trigonal Al₂SeS (P3m1, trigonal), +4.5% biaxial strain in (0001), no Poisson relaxation
functional: r2SCAN+D3(BJ)
electron effective mass: 0.51 mₑ

rhombohedral perovskite BiAlO₃, -1.5% (0001) biaxial strain
functional: DFT (LDA)
electron effective mass: 0.35 mₑ

hexagonal In₂SeS (P6̄m2, hexagonal), +1.6% biaxial strain in (0001), no Poisson relaxation
functional: PBE+D3(BJ)
electron effective mass: 0.08 mₑ

orthorhombic Na₂S (sodium sulfide) (Pnma, orthorhombic)
functional: mBJ
electron effective mass: 0.41 mₑ

trigonal GeSi₂ (P3̄m1, trigonal), -1% (0001) biaxial strain
functional: DFT (PBEsol)
electron effective mass: 0.27 mₑ

GeSi2N4 (Pm), +1.6% uniaxial strain along [001]
functional: PBE+D3
electron effective mass: 0.44 mₑ

orthorhombic Al₃GaSb₂As₂ (Fmm2, orthorhombic)
functional: DFT (PBE)
remark: doubtful
electron effective mass: 0.07 mₑ

hexagonal B₂NP (P6̄m2, hexagonal), under an applied pressure of 3 GPa
functional: r2SCAN+rVV10
electron effective mass: 0.11 mₑ